Calculated properties

tetragonal ZrO2:Mg,Ta (P42/nmc, 6.25% Mg and 12.5% Ta relative to all cations), unstressed, disorder represented by a single Zr26Ta4Mg2O64 quasirandom cell by r2SCAN meta-GGA (remark: not checked against measurements) => shortest edge of the pseudocubic cell 5.065 Å, middle edge of the pseudocubic cell 5.079 Å, longest edge of the pseudocubic cell 5.228 Å
Al-doped tetragonal (P42/nmc) ZrO2 with Al on 12.5% of cation sites and compensating vacancies on 3.12% of O sites, lattice-matched to the polar phase's (001) plane under +2% biaxial strain, own minimum-energy orientation, cation disorder from a single Zr28Al4O62 SQS by r2SCAN+rVV10 (remark: not checked against measurements; the tetragonal cell is distorted, and is tetragonal only on average) => shortest edge of the pseudocubic cell 5.024 Å, middle edge of the pseudocubic cell 5.115 Å, longest edge of the pseudocubic cell 5.382 Å
antipolar o-HfO2 (Pbca) with 6.25% Mg cation substitution compensated by 3.12% vacancies on the O sublattice, lattice-matched to the polar phase's (111) plane under +2% biaxial strain, own minimum-energy orientation, cation disorder from a single Hf30Mg2O62 SQS by r2SCAN+rVV10 (remark: not checked against measurements) => shortest edge of the pseudocubic cell 5.067 Å, middle edge of the pseudocubic cell 5.085 Å, longest edge of the pseudocubic cell 5.248 Å
tetragonal HfO2:Ca,W (P42/nmc, 6.25% Ca and 6.25% W relative to all cations), unstressed, disorder represented by a single Hf28Ca2W2O64 quasirandom cell by HSE06 hybrid DFT (remark: not checked against measurements; the tetragonal cell is distorted, and is tetragonal only on average) => shortest edge of the pseudocubic cell 5.077 Å, middle edge of the pseudocubic cell 5.088 Å, longest edge of the pseudocubic cell 5.291 Å
antipolar orthorhombic (Pbca) Hf0.5Zr0.5O2 with Sn on 6.25% of the cation sites, clamped to the polar phase's (111) plane at -2% biaxial strain, in its own lowest orientation, one quasi-random Hf15Zr15Sn2O64 cell by DFT-LDA (remark: not checked against measurements) => shortest edge of the pseudocubic cell 4.939 Å, middle edge of the pseudocubic cell 4.983 Å, longest edge of the pseudocubic cell 5.155 Å
P21/c monoclinic phase of ZrO2 with Na dopants at 6.25% of cation sites and charge-neutralizing O vacancies at 4.69% of sites, unstressed, disorder represented by a single Zr30Na2O61 quasirandom cell by r2SCAN meta-GGA (remark: not checked against measurements) => shortest edge of the pseudocubic cell 5.166 Å, middle edge of the pseudocubic cell 5.218 Å, longest edge of the pseudocubic cell 5.343 Å
antipolar orthorhombic (Pbca) HfO2 with Al on 12.5% of the cation sites and W on 6.25% of the cation sites, stress-free, one quasi-random Hf26Al4W2O64 cell by r2SCAN meta-GGA (remark: not checked against measurements) => shortest edge of the pseudocubic cell 4.960 Å, middle edge of the pseudocubic cell 5.020 Å, longest edge of the pseudocubic cell 5.183 Å
tetragonal Hf0.5Zr0.5O2:Zn,W (P42/nmc, 6.25% Zn and 6.25% W relative to all cations), unstressed, disorder represented by a single Hf14Zr14Zn2W2O64 quasirandom cell by HSE06 hybrid DFT (remark: not checked against measurements; the tetragonal cell is distorted, and is tetragonal only on average) => shortest edge of the pseudocubic cell 5.069 Å, middle edge of the pseudocubic cell 5.086 Å, longest edge of the pseudocubic cell 5.271 Å
antipolar Pbca phase of ZrO2 with 1.56% of anion sites occupied by C and 1.56% of O sites left vacant for charge compensation, relaxed lattice, Zr32CO62 simulation cell by r2SCAN meta-GGA (remark: not checked against measurements) => shortest edge of the pseudocubic cell 5.053 Å, middle edge of the pseudocubic cell 5.121 Å, longest edge of the pseudocubic cell 5.271 Å
antipolar o-Hf0.5Zr0.5O2 (Pbca) with 12.5% Sc cation substitution compensated by 3.12% vacancies on the O sublattice, lattice-matched to the polar phase's (111) plane under 0% biaxial strain, own minimum-energy orientation, cation disorder from a single Hf14Zr14Sc4O62 SQS by DFT (PBEsol) (remark: not checked against measurements) => shortest edge of the pseudocubic cell 5.013 Å, middle edge of the pseudocubic cell 5.083 Å, longest edge of the pseudocubic cell 5.207 Å
Si,Sn co-doped antipolar orthorhombic Pbca HfO2 with 3.12% Si and 3.12% Sn on the cation sites, unstressed, disorder represented by a single Hf30SiSnO64 quasirandom cell by DFT-LDA (remark: not checked against measurements) => shortest edge of the pseudocubic cell 4.940 Å, middle edge of the pseudocubic cell 4.999 Å, longest edge of the pseudocubic cell 5.159 Å
antipolar orthorhombic (Pbca) ZrO2 doped with 6.25 cat.% Ce, lattice-matched to the polar phase's (111) plane under +1% biaxial strain, own minimum-energy orientation, cation disorder from a single Zr30Ce2O64 SQS by r2SCAN meta-GGA (remark: not checked against measurements) => shortest edge of the pseudocubic cell 5.107 Å, middle edge of the pseudocubic cell 5.141 Å, longest edge of the pseudocubic cell 5.311 Å
nonpolar Pbcn phase of Hf0.5Zr0.5O2 with 3.12% cation-site La and 1.56% anion-site H substitution, unstressed, disorder represented by a single Zr16Hf15LaO63H quasirandom cell by r2SCAN meta-GGA (remark: not checked against measurements) => shortest edge of the pseudocubic cell 4.977 Å, middle edge of the pseudocubic cell 5.233 Å, longest edge of the pseudocubic cell 5.722 Å
antipolar orthorhombic (Pbca) Hf0.75Zr0.25O2 with Mg on 6.25% of the cation sites and compensating vacancies on 3.12% of the O sites, stress-free, one quasi-random Hf23Zr7Mg2O62 cell by r2SCAN+rVV10 (remark: not checked against measurements) => shortest edge of the pseudocubic cell 5.004 Å, middle edge of the pseudocubic cell 5.080 Å, longest edge of the pseudocubic cell 5.190 Å
antipolar o-HfO2 (Pbca) with 12.5% Y cation substitution compensated by 3.12% vacancies on the O sublattice, lattice-matched to the polar phase's (111) plane under 0% biaxial strain, own minimum-energy orientation, cation disorder from a single Hf28Y4O62 SQS by r2SCAN+rVV10 (remark: not checked against measurements) => shortest edge of the pseudocubic cell 5.043 Å, middle edge of the pseudocubic cell 5.115 Å, longest edge of the pseudocubic cell 5.223 Å
antipolar orthorhombic (Pbca) Hf0.5Zr0.5O2 with Mg on 3.12% of the cation sites and Ta on 6.25% of the cation sites, stress-free, one quasi-random Zr15Hf14Ta2MgO64 cell by r2SCAN meta-GGA (remark: not checked against measurements) => shortest edge of the pseudocubic cell 5.013 Å, middle edge of the pseudocubic cell 5.070 Å, longest edge of the pseudocubic cell 5.237 Å
polar Pca2₁ ZrO2 containing Er on 6.25% of cation sites together with compensating O-site vacancies on 1.56% of O sites, lattice-matched to the polar phase's (001) plane under 0% biaxial strain, own minimum-energy orientation, cation disorder from a single Zr30Er2O63 SQS by r2SCAN meta-GGA (remark: not checked against measurements) => shortest edge of the pseudocubic cell 5.086 Å, middle edge of the pseudocubic cell 5.124 Å, longest edge of the pseudocubic cell 5.294 Å
antipolar o-ZrO2 (Pbca), film constrained in plane to the (011) net of the polar phase, biaxially strained by 0%, in its own energetically favored orientation by DFT (PBEsol) (remark: not checked against measurements) => shortest edge of the pseudocubic cell 5.023 Å, middle edge of the pseudocubic cell 5.074 Å, longest edge of the pseudocubic cell 5.257 Å
P42/nmc Hf0.5Zr0.5O2 containing 3.12 cation% Sr, compensating O vacancies on 1.56% and further uncompensated O vacancies on 1.56% of the O sites, unstressed, disorder represented by a single Zr16Hf15SrO62 quasirandom cell by DFT (PBEsol) (remark: not checked against measurements; the tetragonal cell is distorted, and is tetragonal only on average) => shortest edge of the pseudocubic cell 5.087 Å, middle edge of the pseudocubic cell 5.090 Å, longest edge of the pseudocubic cell 5.150 Å
polar Pca2₁ ZrO2 containing Be on 3.12% of cation sites together with compensating O-site vacancies on 1.56% of O sites, lattice-matched to the polar phase's (001) plane under 0% biaxial strain, own minimum-energy orientation, cation disorder from a single Zr31BeO63 SQS by r2SCAN+rVV10 (remark: not checked against measurements) => shortest edge of the pseudocubic cell 5.076 Å, middle edge of the pseudocubic cell 5.077 Å, longest edge of the pseudocubic cell 5.270 Å
polar Pca2₁ HfO2 containing Ba on 6.25% of cation sites together with compensating O-site vacancies on 3.12% of O sites, lattice-matched to the polar phase's (111) plane under -2% biaxial strain, own minimum-energy orientation, cation disorder from a single Hf30Ba2O62 SQS by r2SCAN meta-GGA (remark: not checked against measurements) => shortest edge of the pseudocubic cell 4.994 Å, middle edge of the pseudocubic cell 5.090 Å, longest edge of the pseudocubic cell 5.257 Å
polar orthorhombic (Pca21) ZrO2 with N on 3.12% of the anion sites and compensating vacancies on 1.56% of the O sites, in-plane lattice fixed to that of the (111)-oriented polar phase under +2% biaxial strain, own lowest-energy orientation, Zr32O61N2 supercell by r2SCAN meta-GGA (remark: not checked against measurements) => shortest edge of the pseudocubic cell 5.121 Å, middle edge of the pseudocubic cell 5.139 Å, longest edge of the pseudocubic cell 5.328 Å
antipolar orthorhombic (Pbca) ZrO2 doped with 12.5 cat.% Ce, lattice-matched to the polar phase's (001) plane under +2% biaxial strain, own minimum-energy orientation, cation disorder from a single Zr28Ce4O64 SQS by r2SCAN+rVV10 (remark: not checked against measurements) => shortest edge of the pseudocubic cell 5.005 Å, middle edge of the pseudocubic cell 5.215 Å, longest edge of the pseudocubic cell 5.413 Å
Pca2₁ HfO2 with 12.5% Ce on the cation sites, lattice-matched to the polar phase's (111) plane under 0% biaxial strain, own minimum-energy orientation, cation disorder from a single Hf28Ce4O64 SQS by r2SCAN+rVV10 (remark: not checked against measurements) => shortest edge of the pseudocubic cell 5.077 Å, middle edge of the pseudocubic cell 5.110 Å, longest edge of the pseudocubic cell 5.268 Å